Computed values

ordered Hf0.6Zr0.4C(110) surface (#139), 9.3-Å-thick slab / DFT (PBEsol) / γ_surf 1.9 J m⁻²
BiIrS(100) surface (#29), 9.2-Å-thick slab / DFT (PBEsol) / γ_surf 1.0 J m⁻²
TiPtAu (I4mm), (110) surface, 11.8 Å film / DFT-LDA / computed Eg 0.0 eV
Ruddlesden–Popper Ti2Sr3O7, rhenium on the strontium site (ReSr) (9-fold site), site fraction 1/12 / DFT (r2SCAN) / substitution energy E_sub 8.4 eV
Cu3Ni8 (#12) / EAM (force field) (remark: without LO-TO splitting) / highest-frequency Γ mode without LO–TO splitting 285 cm^-1
HgAg4Ge2S7 (#9) / WC / ΔEf -0.3 eV atom⁻¹
NiTaTi2(110) surface (#123), 4.2-Å-thick slab / DFT (r2SCAN) / mean nearest-neighbor separation 2.450 Å / geometric slab thickness excluding atomic radii 2.075 Å / minimum atomic pair distance r_min 2.379 Å
PtIr3Sr4Si4 (#121) / DFT (PBEsol) / atomic volume 23 A^3/atom
stannite-type HgCu2GeS4, niobium on the mercury site (NbHg), site fraction 1/5 / MACE-MPA-0 (machine-learned potential) / substitution energy E_sub -0.7 eV
PbSrBaGe (#5) / DFT (r2SCAN) / a-axis lattice constant 5.099 Å / lattice parameter b 12.25 Å / c-axis lattice parameter 4.514 Å / density 5.944 g/cm3 / mean nearest-neighbor separation 3.191 Å / mean Pb–neighbor distance (2 nearest neighbors) 2.900 Å
Al7Mg4Ge (#5), intermediate pair / PET-OMat-S (machine-learned potential) / pair binding energy (negative = bound) 0.028 eV
mullite-type Al4Bi2O9, zinc on the aluminum site (ZnAl) (6-fold site), site fraction 1/8 / hybrid DFT (HSE06) (remark: doubtful: it includes the strain energy of another functional's geometry) / substitution energy E_sub 6.9 eV
Bi3La4Te (#139), lead on the bismuth site (PbBi) (site 2 of 2), 16.7% Pb substitution / mBEEF / D(E) averaged from about 0.4 eV below to about 0.4 eV above EF 0.286 states/eV per atom
Ga3AuRh(110) surface (#12), 4.4-Å-thick slab / optB88-vdW / D(E) averaged from about 0.2 eV below to about 0.2 eV above EF 0.395 states/eV per atom
ordered W0.75Mo0.25S0.75Se1.25 (#156) / PBE0 / computed maximum bandgap in the neighbourhood of the Fermi energy 1.638 eV / computed E_LUMO − E_HOMO 1.638 eV
SnSeTe(100) surface (#12), 5.8-Å-thick slab / DFT (PBEsol) / ionization potential (IP) 5.6 eV
PtIrSc2(110) surface (#123), 6.8-Å-thick slab / DFT (PBEsol) (remark: doubtful) / D(E) averaged from about 0.2 eV below to about 0.2 eV above EF 0.619 states/eV per atom
Pd5Ag2 (C2/c), (001) surface, 3.6 Å film / r²SCAN+SOC (remark: doubtful: it includes the strain energy of another functional's geometry) / γ_surf 1.6 J m⁻²
AuTa8 (#139) / DFT (PBEsol) / elastic stiffness c33 283.6 GPa / elastic stiffness c44 89.24 GPa / Poisson's ratio (Hill) 0.341 / isotropic aggregate VP 4.250 km s⁻¹ / S-wave velocity of the polycrystalline material 2.086 km s⁻¹ / elastic Debye temperature θD 268.4 K
Zn3Cd3SSe5 (#156), neutral selenium monovacancy (VSe) (site 3 of 5), 36-atom simulation cell / DD-RSH-CAM / computed E_LUMO − E_HOMO 2.074 eV
Ni4Pt5Fe4 (#87) / EAM (force field) / atomic volume 12 A^3/atom
AlCr3ZnMnSe8 (#160) / DFT (PBEsol) / computed Eg 0.2 eV
MnHfSi (#62) / hybrid DFT (HSE06) / D(E) averaged from about 0.4 eV below to about 0.4 eV above EF 0.322 states/eV per atom / spin polarisation near the Fermi level -46.78 % / maximum spin magnetic moment on a single atom 3.353 μB
PtPu2(001) surface (#62), 4.6-Å-thick slab / DFT (PBEsol) / computed Eg 0.0 eV
AlAg6Mg (#123), cadmium on the aluminum site (CdAl), site fraction 1/4 / DFT-LDA (remark: doubtful: it includes the strain energy of another functional's geometry) / substitution energy E_sub 0.2 eV
Pt4La2Mg3Ca (#21) / DFT (r2SCAN) / computed Eg 0.0 eV
calcium nitride(100) surface (#12), 4.9-Å-thick slab / hybrid DFT (HSE06) / computed Eg 0.7 eV [experiment: bulk Ca3N2 (α, anti-bixbyite, Ia-3): band gap 1.55 eV]
Hg2CdSe2Te(110) surface (#36), 19.8-Å-thick slab / PBEsol+D3(BJ) / conduction band minimum below the vacuum level 4.9 eV
CuKS (#194), neutral copper-on-sulfur antisite (CuS), 24-atom simulation cell / DFT (PBEsol) (remark: doubtful) / M_tot per cell 0.116 μB / maximum spin magnetic moment on a single atom 0.014 μB
PdZrHfMg(110) surface (#99), 11.5-Å-thick slab / hybrid DFT (HSE06) / D(E) averaged from about 0.2 eV below to about 0.2 eV above EF 0.601 states/eV per atom
ordered Sn0.5Ge0.5O2 (#65), aluminum on the tin site (AlSn), 25% Al substitution / DFT (r2SCAN) (remark: doubtful) / M_tot per cell 0.185 μB / maximum spin magnetic moment on a single atom 0.049 μB
AlCo5Ni6 (#71) / PBEsol+DMFT / maximum long-time d-shell magnetic moment in the paramagnetic phase 1.150 μB / maximum equal-time d-shell moment 1.714 μB / quasiparticle mass enhancement 1/Z 2.405